Al$_3$Cu$_2$Co in Fmm2
functional: DFT (PBEsol)
formation energy: -0.1 eV/atom

ordered Sn$_{0.125}$Si$_{0.875}$ in P3m1
functional: optB88-vdW
electronic DOS in a window of about ±0.2 eV centered on the Fermi energy: 0.087 states/eV per atom

ordered Hf$_{0.5}$Zr$_{0.5}$Se$_2$ in P2$_1$/m
functional: HSE06@PBE
theoretical E$_g$ (direct): 1.538 eV

PtIr in R-3m, (10-10) biaxial strain, ε = +3%
functional: MACE-MPA-0 (machine-learned potential)
remark: without LO-TO splitting
highest-frequency Γ mode without LO–TO splitting: 152 1/cm

Sn$_4$AgAuPd$_4$ in Pm, +4.5% [100]/[010] shear strain
functional: MACE-MPA-0 (machine-learned potential)
energy difference ΔE with respect to the unstrained lattice: 2.171 meV atom⁻¹
τ$_{shear}$: 0.776 GPa

ordered Zn$_{0.5}$Cd$_{0.5}$Ga$_2$O$_4$ in F-43m
functional: DFT (PBEsol)
theoretical band gap: 2.0 eV

Fe$_4$CrSb$_{10}$ in P2/m
functional: DFT (PBE)
mean atomic volume: 21 Å^3/atom

ZrSiTe in P4/nmm, (100) biaxial strain, ε = -0.5%
functional: hybrid DFT (HSE06)
theoretical band gap: 0.0 eV

ThSbTe in P4/nmm
functional: DFT (r2SCAN)
unit-cell edge length a: 4.449 Å
unit-cell parameter c: 9.177 Å
mass density: 8.802 g/cm³
nearest-neighbor distance averaged over all atoms: 3.241 Å

In$_2$Sc$_2$YN$_5$ in Imm2, [100] axis strained uniaxially by -1%
functional: SevenNet-l3i5 (machine-learned potential)
mean atomic volume: 13 Å^3/atom

ordered PbS$_{0.25}$Se$_{0.375}$Te$_{0.375}$ in Pm
functional: DFT (PBE)
theoretical E$_g$ (direct): 0.981 eV

Al$_2$InP$_3$ in Cmc2$_1$, (001) biaxial strain, ε = -0.75%
functional: CHGNet 0.3.0 (machine-learned potential)
mean atomic volume: 22 Å^3/atom

InB3N3P in Pmm2
functional: PBE+D3(BJ)
lowest zone-center optical phonon frequency (negative if imaginary): -162.3 1/cm

Pb$_2$SiO$_4$ in I4/mmm
functional: SevenNet-l3i5 (machine-learned potential)
lowest zone-center optical phonon frequency (negative if imaginary): -108.6 1/cm

rock-salt SnSb in Fm-3m, +0.5% uniaxial strain along [001]
functional: DFT (PBEsol)
remark: without LO-TO splitting
highest-frequency Γ mode without LO–TO splitting: 89 1/cm

TaSbO$_5$ in I4mm
functional: DFT (PBEsol)
theoretical band gap: 1.9 eV